{"formula": "PdPt3S4", "sg": "Fmmm", "xc": "DFT (PBEsol)", "bulk elastic modulus [GPa]": 140}
{"formula": "Zr2Si2SeS", "sg": "P4mm", "xc": "DFT (PBEsol)", "bulk elastic modulus [GPa]": 113}
{"formula": "TaNbN", "sg": "P4/nmm", "xc": "PET-MAD-S 1.6 (machine-learned potential)", "bulk elastic modulus [GPa]": 244}
{"formula": "TiWTa4Al18", "sg": "Cmmm", "xc": "PET-OMat-S (machine-learned potential)", "bulk elastic modulus [GPa]": 129}